First-principles data

We ran MS-PBEl on ZrSn2SSe5 (P3m1) and found that its effective mass of electrons is 0.46 m0.